Simulation summary

* Ru(0001)-(2×2) with 0.25 ML of O in hcp sites, surface Ru atom (bonded to 9 Ru, and to F of the adsorbate; 1.2 Å below the adsorbate-free surface's top heavy atom) beside reacted NF3 (split into FN (on Ru) and 2 × F (on Ru)), θ = 0.99 nm⁻²: PBEsol ΔSCF on r²SCAN+rVV10 geometries (remark: its lab check passed, but had no case like this; other products may be lower) Ru 3d5/2 core-electron binding energy (CEBE) from EF on a scale anchored to one measured line 280.07 eV, Ru 3d5/2 BE shift from the substrate signal 0.08 eV